Computed values

Calculations on AsNi5Pb (P4/mmm, tetragonal) with PBEsol yield a mean density of states in a window of roughly ±0.2 eV centred on E_F of 0.655 states/eV per atom, a Voigt–Reuss–Hill shear modulus of 44.88 GPa, a polycrystalline Young's modulus (Hill) of 123.9 GPa, a C11 of 230.9 GPa, a C12 of 140.4 GPa and a C13 of 147.2 GPa. With HSE06, we obtain for Co3Lu2NiSi4 (C222, orthorhombic) a mean density of states in a window of roughly ±0.2 eV centred on E_F of 0.376 states/eV per atom. Calculations on CGaMnZr (P-6m2, hexagonal) with r2SCAN yield a mean density of states in a window of roughly ±0.2 eV centred on E_F of 0.503 states/eV per atom, a spin polarisation of the electronic states near the Fermi level of 29.14 % and a highest spin moment of any atom of 2.862 Bohr magnetons. With PBEsol, we obtain for Al4Cu5 (I4/mmm, tetragonal) (uniaxial strain ∥ [100]: -1%) a mean density of states in a window of roughly ±0.2 eV centred on E_F of 0.334 states/eV per atom, an E_strained − E_unstrained of 0.155 meV/atom and a uniaxial normal stress (compression negative) of -0.668 GPa. With rMS-RPBEl, we obtain for A15 IrNb3 (-1.2% biaxial strain parallel to (111)) a mean density of states in a window of roughly ±0.2 eV centred on E_F of 0.639 states/eV per atom, an E_strained − E_unstrained of 5.623 meV/atom and a ⟨σ_∥⟩ (tension positive) of -4.244 GPa. Calculations on CoPtW2 (Pmmm, orthorhombic) (using the W2IrPt cell parameters) with PBEsol yield a mean density of states in a window of roughly ±0.2 eV centred on E_F of 0.785 states/eV per atom, a ⟨v_F⟩ of 3.199 10⁵ m/s, a spin polarisation of the electronic states near the Fermi level of 20.28 %, a Voigt–Reuss–Hill shear modulus of 104.1 GPa, a polycrystalline Young's modulus (Hill) of 271.1 GPa and a highest spin moment of any atom of 0.330 Bohr magnetons. Calculations on MoNbW5 (Fmm2, orthorhombic) with r2SCAN yield a mean density of states in a window of roughly ±0.2 eV centred on E_F of 0.394 states/eV per atom. With r2SCAN, we obtain for Nb4Sn3 (I4/mmm, tetragonal) a mean density of states in a window of roughly ±0.2 eV centred on E_F of 0.613 states/eV per atom. Calculations on AgMn2SbTe4 (I-42m, tetragonal) (using the AgCu2SbTe4 cell parameters) with PBEsol yield a mean density of states in a window of roughly ±0.2 eV centred on E_F of 0.683 states/eV per atom, a spin polarisation of the electronic states near the Fermi level of -45.93 % and a highest spin moment of any atom of 3.758 Bohr magnetons. Calculations on Ca2RuCoSn4 (Amm2) (+1% biaxial strain in the (001) plane) with HISS+SOC (remark: doubtful: the cells may be in different spin or electronic states, so their differences needn't come from the stated change) yield a mean density of states in a window of roughly ±0.2 eV centred on E_F of 0.444 states/eV per atom. With HSE06+D3(BJ), we obtain for TiTe3 (P21/m) a mean density of states in a window of roughly ±0.2 eV centred on E_F of 0.218 states/eV per atom. With v2-sregTM, we obtain for LaPd2 (Fd-3m, cubic) a mean density of states in a window of roughly ±0.2 eV centred on E_F of 0.499 states/eV per atom. With rMGGAC, we obtain for La3O (R-3c, rhombohedral) a mean density of states in a window of roughly ±0.2 eV centred on E_F of 1.284 states/eV per atom. Calculations on Mg2Pd3Pt (Cmmm, orthorhombic) with HSE12s yield a mean density of states in a window of roughly ±0.2 eV centred on E_F of 0.282 states/eV per atom. Calculations on CPbYb3 (Pm-3m, cubic) with r2SCAN+rVV10 yield a mean density of states in a window of roughly ±0.2 eV centred on E_F of 1.397 states/eV per atom. With HSE03, we obtain for Ru3Pt (Imm2) a mean density of states in a window of roughly ±0.2 eV centred on E_F of 0.850 states/eV per atom and a ⟨v_F⟩ of 4.737 10⁵ m/s.